Relaxed structures from a DFT study of interstitial He at the 1/2⟨111⟩ edge dislocation in W (Im-3m)

They can include metastable forms and reference structures, such as a clean host or a free molecule. Learned potentials proposed many of the starting structures, and made any amorphous part.

The defect in the dipole's cell (HeW609), relaxed in PBEsol with the first 430 atoms held:
610
Lattice="39.8148 0 0 0.4843 31.2347 -2.5757 0 0 7.7272" pbc="T T T"
W 19.298 15.622 -1.289
W 0.711 15.689 -1.291
W 3.355 15.82 -1.294
W 16.659 15.759 -1.286
W 6.01 15.929 -1.294
W 14.012 15.882 -1.284
W 8.679 15.984 -1.291
W 11.351 15.967 -1.287
W 0.592 20.234 -1.29
W 3.272 20.339 -1.292
W 16.762 20.297 -1.286
W 5.967 20.417 -1.292
W 11.377 20.444 -1.288
W 14.076 20.389 -1.286
W 8.672 20.455 -1.29
W 3.152 24.807 -1.289
W 16.925 24.777 -1.291
W 5.909 24.88 -1.291
W 8.663 24.918 -1.29
W 11.415 24.911 -1.289
W 14.168 24.861 -1.289
W 40.011 29.091 -1.287
W 3.028 29.21 -1.289
W 17.08 29.177 -1.29
W 5.849 29.31 -1.29
W 14.257 29.289 -1.29
W 8.653 29.368 -1.291
W 11.45 29.361 -1.29
W 5.374 9.097 -0.057
W 7.901 9.272 -0.063
W 0.574 0.068 -0.001
W 17.627 0.074 -0.002
W 3.426 0.197 -0.001
W 14.772 0.211 -0.003
W 6.273 0.311 -0.003
W 11.928 0.324 0
W 9.102 0.365 -0.002
W 26.237 4.12 -0.001
W 29.012 4.095 0
W 31.789 4.123 0.001
W 23.455 4.192 0
W 34.573 4.195 0
W 20.657 4.295 0.002
W 37.372 4.295 -0.003
W 0.37 4.408 -0.006
W 17.84 4.415 0.005
W 3.21 4.536 -0.01
W 14.991 4.553 0.006
W 6.105 4.687 -0.01
W 12.079 4.715 -0.001
W 9.093 4.819 0
W 23.569 8.638 -0.002
W 26.292 8.576 -0.002
W 29.019 8.553 -0.001
W 31.748 8.574 0.001
W 34.474 8.634 0.002
W 20.855 8.729 0.001
W 37.193 8.722 -0.002
W 18.154 8.838 0.008
W 39.901 8.827 -0.008
W 2.76 8.949 -0.023
W 15.489 8.968 0.026
W 10.375 9.293 0.041
W 29.024 13.022 -0.001
W 31.713 13.048 0.002
W 23.664 13.137 -0.005
W 26.338 13.055 -0.004
W 34.39 13.124 0.003
W 37.052 13.234 0.002
W 21.007 13.252 -0.003
W 18.364 13.384 -0.001
W 39.701 13.363 0
W 2.523 13.502 -0.004
W 15.731 13.528 0.002
W 5.157 13.643 -0.005
W 7.801 13.742 -0.004
W 13.098 13.666 0.002
W 10.452 13.753 0
W 18.472 17.949 0.001
W 39.592 17.923 -0.003
W 2.43 18.047 -0.005
W 5.097 18.148 -0.005
W 15.82 18.071 0.002
W 7.779 18.21 -0.003
W 10.468 18.217 0
W 13.151 18.166 0.002
W 2.308 22.552 -0.002
W 5.031 22.632 -0.004
W 15.933 22.578 -0.001
W 7.758 22.681 -0.003
W 10.486 22.687 -0.001
W 13.212 22.651 0
W 2.158 26.983 0
W 16.072 27.02 -0.002
W 4.952 27.076 -0.002
W 7.733 27.134 -0.003
W 10.508 27.145 -0.002
W 13.285 27.104 -0.001
W 38.972 31.217 -0.001
W 12.895 9.13 0.063
W 7.845 6.914 1.249
W 22.458 2.027 1.288
W 36.509 2.071 1.286
W 19.623 2.152 1.289
W 39.346 2.193 1.285
W 2.385 2.325 1.284
W 16.77 2.29 1.288
W 13.895 2.44 1.286
W 5.261 2.468 1.286
W 8.141 2.579 1.282
W 11.014 2.568 1.288
W 28.098 6.325 1.287
W 30.85 6.332 1.288
W 22.591 6.436 1.289
W 25.346 6.362 1.287
W 33.605 6.383 1.288
W 19.829 6.534 1.292
W 36.365 6.465 1.286
W 17.058 6.646 1.3
W 39.13 6.564 1.281
W 2.091 6.674 1.271
W 4.908 6.789 1.259
W 14.248 6.765 1.31
W 11.331 6.902 1.325
W 25.418 10.831 1.284
W 28.12 10.79 1.286
W 30.826 10.796 1.288
W 33.528 10.847 1.29
W 22.728 10.913 1.284
W 36.219 10.936 1.29
W 20.054 11.022 1.287
W 38.894 11.047 1.287
W 17.401 11.149 1.293
W 1.731 11.175 1.279
W 4.355 11.326 1.27
W 14.775 11.3 1.302
W 6.958 11.479 1.267
W 9.565 11.543 1.288
W 12.173 11.461 1.306
W 22.818 15.442 1.283
W 36.124 15.464 1.291
W 20.178 15.576 1.285
W 38.766 15.598 1.287
W 1.592 15.734 1.284
W 17.539 15.714 1.289
W 14.896 15.844 1.292
W 4.239 15.86 1.281
W 12.24 15.945 1.29
W 6.899 15.955 1.283
W 9.57 15.986 1.287
W 1.483 20.271 1.284
W 17.653 20.261 1.288
W 4.169 20.369 1.283
W 6.868 20.435 1.285
W 12.278 20.431 1.289
W 14.973 20.361 1.29
W 9.574 20.457 1.287
W 1.309 24.746 1.289
W 17.845 24.745 1.283
W 4.072 24.835 1.286
W 15.086 24.836 1.286
W 6.828 24.898 1.285
W 9.58 24.921 1.286
W 12.332 24.899 1.287
W 1.141 29.131 1.288
W 18.025 29.135 1.285
W 3.97 29.246 1.286
W 6.786 29.336 1.285
W 12.383 29.343 1.285
W 15.196 29.255 1.286
W 9.586 29.374 1.285
W 3.644 8.994 2.544
W 6.228 9.16 2.504
W 8.746 9.3 2.54
W 18.579 0.028 2.575
W 1.525 0.112 2.575
W 4.377 0.238 2.574
W 15.724 0.166 2.573
W 7.218 0.338 2.571
W 12.874 0.291 2.574
W 10.042 0.362 2.574
W 27.163 4.106 2.575
W 29.937 4.099 2.576
W 32.716 4.143 2.576
W 24.384 4.164 2.575
W 35.505 4.226 2.575
W 21.591 4.258 2.577
W 38.308 4.331 2.572
W 1.313 4.449 2.568
W 18.781 4.373 2.579
W 15.946 4.505 2.583
W 4.167 4.583 2.566
W 7.089 4.737 2.574
W 13.058 4.661 2.581
W 10.076 4.81 2.566
W 24.476 8.614 2.573
W 27.2 8.563 2.574
W 29.928 8.555 2.576
W 32.656 8.59 2.577
W 21.758 8.696 2.575
W 35.381 8.661 2.577
W 19.052 8.8 2.581
W 38.098 8.755 2.572
W 0.982 8.865 2.564
W 16.375 8.921 2.593
W 13.754 9.07 2.625
W 11.222 9.255 2.642
W 27.232 13.038 2.573
W 29.921 13.024 2.576
W 24.554 13.105 2.571
W 32.607 13.068 2.578
W 21.891 13.211 2.572
W 35.28 13.158 2.579
W 19.244 13.339 2.574
W 37.936 13.276 2.577
W 0.766 13.408 2.574
W 16.608 13.479 2.577
W 3.401 13.55 2.571
W 13.976 13.623 2.578
W 6.037 13.683 2.571
W 11.336 13.732 2.577
W 8.685 13.758 2.573
W 19.353 17.905 2.576
W 0.66 17.966 2.572
W 16.705 18.033 2.577
W 3.317 18.084 2.57
W 14.043 18.138 2.578
W 5.99 18.174 2.571
W 8.675 18.219 2.573
W 11.364 18.205 2.576
W 0.498 22.487 2.577
W 16.838 22.548 2.574
W 3.215 22.581 2.572
W 14.12 22.63 2.576
W 5.939 22.653 2.572
W 8.667 22.688 2.573
W 11.395 22.68 2.575
W 40.102 26.911 2.577
W 3.09 27.016 2.574
W 17.005 26.986 2.572
W 5.88 27.1 2.573
W 8.658 27.144 2.573
W 11.433 27.137 2.574
W 14.212 27.08 2.574
W 20.015 31.216 2.575
W 3.022 6.712 3.841
W 5.87 6.835 3.829
W 5.223 11.382 3.842
W 7.826 11.514 3.846
W 20.57 2.109 3.864
W 37.454 2.111 3.861
W 0.48 2.236 3.86
W 17.724 2.243 3.864
W 3.342 2.372 3.86
W 14.856 2.39 3.862
W 6.223 2.512 3.862
W 11.973 2.532 3.86
W 9.099 2.584 3.859
W 26.263 6.345 3.862
W 29.015 6.322 3.863
W 31.768 6.345 3.864
W 23.51 6.408 3.863
W 34.524 6.407 3.863
W 20.75 6.499 3.866
W 37.286 6.497 3.86
W 0.238 6.599 3.854
W 17.984 6.607 3.872
W 15.193 6.724 3.884
W 8.96 6.919 3.85
W 12.319 6.864 3.899
W 26.318 10.813 3.861
W 29.022 10.786 3.862
W 31.728 10.808 3.864
W 23.624 10.882 3.859
W 34.427 10.874 3.866
W 20.943 10.983 3.861
W 37.113 10.971 3.865
W 18.283 11.105 3.866
W 39.78 11.088 3.86
W 2.609 11.222 3.852
W 15.648 11.246 3.874
W 13.041 11.413 3.883
W 10.437 11.53 3.874
W 21.058 15.53 3.86
W 37.005 15.508 3.865
W 39.646 15.643 3.862
W 18.419 15.668 3.863
W 2.473 15.778 3.858
W 15.778 15.802 3.867
W 5.124 15.897 3.857
W 13.127 15.916 3.867
W 7.788 15.974 3.86
W 10.46 15.981 3.864
W 18.542 20.222 3.863
W 2.377 20.306 3.859
W 15.868 20.331 3.865
W 5.068 20.395 3.859
W 7.77 20.447 3.861
W 13.178 20.412 3.865
W 10.476 20.453 3.863
W 2.231 24.778 3.863
W 16.005 24.808 3.861
W 4.99 24.859 3.861
W 7.746 24.911 3.861
W 10.498 24.919 3.862
W 13.25 24.882 3.862
W 18.971 29.092 3.86
W 2.086 29.171 3.863
W 16.137 29.217 3.861
W 4.91 29.28 3.861
W 13.319 29.319 3.861
W 7.72 29.356 3.861
W 10.518 29.371 3.861
W 16.676 0.12 5.149
W 5.325 0.277 5.149
W 13.822 0.253 5.149
W 8.161 0.356 5.148
W 36.438 4.259 5.149
W 39.246 4.369 5.146
W 2.259 4.491 5.142
W 5.133 4.634 5.141
W 11.078 4.768 5.137
W 25.384 8.593 5.149
W 39.001 8.79 5.146
W 1.873 8.905 5.135
W 4.513 9.043 5.108
W 7.064 9.223 5.073
W 28.128 13.027 5.149
W 25.445 13.078 5.147
W 22.777 13.173 5.147
W 20.125 13.295 5.148
W 1.645 13.455 5.149
W 4.278 13.598 5.146
W 6.918 13.717 5.147
W 38.711 17.879 5.149
W 1.544 18.008 5.147
W 4.206 18.118 5.146
W 6.884 18.195 5.147
W 17.742 22.515 5.148
W 4.122 22.608 5.147
W 6.848 22.669 5.148
W 17.939 26.949 5.147
W 6.806 27.119 5.148
W 9.583 27.148 5.149
W 15.141 27.052 5.149
W 39.438 0.025 5.15
W 2.475 0.155 5.151
W 10.984 0.347 5.151
W 25.311 4.14 5.151
W 28.088 4.098 5.151
W 30.863 4.108 5.152
W 22.524 4.224 5.152
W 33.644 4.167 5.151
W 19.72 4.334 5.154
W 16.896 4.459 5.158
W 14.028 4.606 5.156
W 8.095 4.783 5.159
W 28.11 8.556 5.15
W 30.838 8.562 5.152
W 33.565 8.611 5.153
W 22.663 8.666 5.15
W 36.287 8.69 5.151
W 19.952 8.763 5.154
W 17.263 8.878 5.163
W 14.616 9.017 5.187
W 12.057 9.2 5.225
W 9.556 9.3 5.156
W 30.817 13.033 5.152
W 33.499 13.094 5.154
W 36.167 13.195 5.154
W 38.819 13.319 5.152
W 17.486 13.431 5.151
W 14.854 13.577 5.154
W 12.218 13.703 5.154
W 9.568 13.762 5.15
W 20.233 17.86 5.15
W 17.589 17.992 5.153
W 14.932 18.106 5.154
W 9.572 18.221 5.15
W 12.259 18.189 5.153
W 1.403 22.52 5.151
W 15.027 22.606 5.151
W 9.577 22.69 5.15
W 12.304 22.668 5.151
W 1.223 26.947 5.152
W 4.022 27.047 5.15
W 12.358 27.123 5.15
W 20.968 31.17 5.151
W 38.021 31.173 5.15
W 35.567 2.032 6.438
W 21.515 2.067 6.44
W 18.675 2.197 6.44
W 38.399 2.151 6.436
W 1.431 2.28 6.436
W 15.814 2.339 6.439
W 4.301 2.42 6.437
W 12.933 2.49 6.436
W 7.182 2.55 6.436
W 10.057 2.582 6.439
W 27.181 6.332 6.438
W 29.933 6.325 6.439
W 24.428 6.383 6.439
W 32.686 6.362 6.44
W 35.444 6.435 6.438
W 21.671 6.467 6.441
W 38.208 6.53 6.435
W 1.163 6.636 6.426
W 18.907 6.569 6.446
W 3.961 6.749 6.413
W 6.849 6.882 6.393
W 27.219 10.799 6.437
W 29.924 10.788 6.439
W 32.629 10.825 6.441
W 21.835 10.947 6.436
W 24.52 10.855 6.435
W 35.324 10.903 6.442
W 38.005 11.008 6.439
W 0.849 11.131 6.433
W 19.167 11.063 6.44
W 16.523 11.196 6.447
W 3.483 11.273 6.424
W 6.089 11.435 6.417
W 8.694 11.537 6.429
W 21.938 15.485 6.435
W 37.886 15.553 6.44
W 16.128 6.685 6.456
W 13.293 6.811 6.466
W 10.273 6.922 6.451
W 13.906 11.357 6.457
W 11.304 11.501 6.455
He 29.547 24.117 -1.633
W 27.289 19.739 -1.304
W 29.906 19.7 -1.285
W 32.514 19.806 -1.279
W 24.684 19.885 -1.303
W 22.067 20.045 -1.293
W 35.118 19.968 -1.286
W 37.751 20.109 -1.29
W 19.426 20.179 -1.289
W 31.937 24.345 -1.273
W 25.173 24.425 -1.307
W 34.673 24.493 -1.28
W 22.434 24.558 -1.302
W 37.451 24.606 -1.285
W 0.393 24.712 -1.287
W 19.678 24.675 -1.295
W 28.546 28.635 -1.288
W 31.432 28.694 -1.29
W 25.658 28.75 -1.283
W 34.311 28.835 -1.294
W 22.774 28.911 -1.287
W 37.173 28.968 -1.289
W 19.916 29.05 -1.29
W 27.865 24.213 -1.175
W 26.377 17.536 -0.004
W 29.028 17.481 -0.005
W 31.68 17.525 -0.002
W 34.32 17.644 -0.002
W 23.739 17.664 -0.005
W 21.109 17.81 -0.001
W 36.952 17.785 -0.003
W 29.032 21.93 -0.002
W 26.517 22.025 -0.039
W 31.528 22.039 0.028
W 23.958 22.219 -0.022
W 34.096 22.194 0.017
W 36.734 22.335 0.003
W 21.318 22.363 -0.008
W 39.416 22.449 0.001
W 18.639 22.479 -0.003
W 30.554 26.453 -0.024
W 33.507 26.633 0.004
W 24.535 26.651 0.003
W 21.683 26.79 -0.005
W 36.355 26.757 0.001
W 18.871 26.913 -0.004
W 39.172 26.875 0.001
W 27.615 30.887 -0.003
W 30.435 30.879 0.001
W 24.776 30.99 0.002
W 33.274 30.971 -0.002
W 21.919 31.127 0.001
W 36.124 31.093 -0.003
W 27.482 26.479 0.05
W 25.279 1.923 1.288
W 28.079 1.868 1.288
W 30.873 1.885 1.288
W 33.684 1.964 1.287
W 25.469 15.327 1.281
W 28.136 15.261 1.284
W 30.808 15.269 1.287
W 33.473 15.346 1.29
W 28.155 19.711 1.274
W 30.773 19.732 1.29
W 25.546 19.821 1.274
W 33.376 19.864 1.293
W 22.939 19.992 1.281
W 35.993 20.017 1.288
W 20.308 20.136 1.286
W 38.634 20.152 1.285
W 29.781 24.299 1.289
W 26.195 24.366 1.279
W 32.794 24.412 1.297
W 23.366 24.518 1.278
W 35.604 24.531 1.294
W 20.599 24.638 1.281
W 38.368 24.642 1.291
W 29.503 28.641 1.289
W 26.623 28.707 1.298
W 32.387 28.739 1.281
W 23.731 28.863 1.292
W 35.27 28.883 1.285
W 20.866 29.005 1.286
W 38.121 29.01 1.288
W 27.356 21.977 2.53
W 24.825 22.166 2.548
W 27.26 17.507 2.57
W 29.913 17.485 2.572
W 24.618 17.618 2.573
W 32.562 17.56 2.572
W 35.197 17.692 2.574
W 21.988 17.763 2.574
W 37.831 17.832 2.573
W 29.842 21.947 2.605
W 32.373 22.085 2.597
W 34.965 22.247 2.583
W 22.208 22.32 2.565
W 19.537 22.442 2.571
W 37.622 22.374 2.578
W 28.542 26.388 2.594
W 31.559 26.521 2.556
W 25.513 26.588 2.575
W 22.633 26.747 2.57
W 34.46 26.674 2.574
W 37.297 26.798 2.577
W 19.807 26.873 2.571
W 28.556 30.868 2.577
W 31.379 30.902 2.577
W 25.723 30.951 2.577
W 34.223 31.01 2.572
W 22.872 31.08 2.578
W 37.075 31.135 2.573
W 26.418 19.779 3.85
W 27.182 24.323 3.82
W 30.929 24.314 3.822
W 24.31 24.48 3.842
W 26.214 1.897 3.865
W 29.009 1.865 3.865
W 31.807 1.906 3.864
W 23.401 1.99 3.864
W 34.625 1.998 3.863
W 26.356 15.296 3.858
W 29.027 15.256 3.861
W 31.698 15.288 3.864
W 23.7 15.399 3.858
W 34.358 15.382 3.866
W 29.028 19.688 3.852
W 31.639 19.767 3.868
W 23.814 19.944 3.856
W 34.245 19.918 3.866
W 21.189 20.091 3.86
W 36.87 20.064 3.862
W 39.52 20.192 3.861
W 33.749 24.453 3.86
W 21.518 24.599 3.854
W 36.528 24.569 3.87
W 18.761 24.711 3.858
W 39.288 24.678 3.865
W 30.457 28.642 3.869
W 27.576 28.655 3.863
W 24.695 28.806 3.868
W 33.35 28.786 3.859
W 36.222 28.926 3.861
W 21.818 28.961 3.863
W 39.068 29.052 3.864
W 28.144 17.487 5.146
W 30.798 17.499 5.147
W 25.497 17.575 5.147
W 33.44 17.6 5.148
W 22.864 17.713 5.148
W 36.074 17.738 5.149
W 28.213 21.92 5.118
W 25.69 22.12 5.115
W 23.089 22.272 5.133
W 20.432 22.403 5.145
W 29.536 26.428 5.131
W 32.535 26.572 5.147
W 23.578 26.703 5.142
W 20.746 26.834 5.145
W 32.323 30.931 5.149
W 35.173 31.051 5.147
W 30.718 21.944 5.169
W 33.24 22.141 5.168
W 35.85 22.291 5.157
W 38.518 22.412 5.153
W 26.494 26.524 5.157
W 35.41 26.716 5.153
W 38.235 26.837 5.153
W 26.672 30.91 5.151
W 29.494 30.865 5.152
W 23.824 31.034 5.154
W 27.148 1.878 6.44
W 29.941 1.872 6.44
W 32.745 1.933 6.439
W 24.341 1.954 6.44
W 27.245 15.275 6.435
W 29.918 15.258 6.438
W 32.586 15.313 6.441
W 24.584 15.36 6.433
W 35.241 15.422 6.442
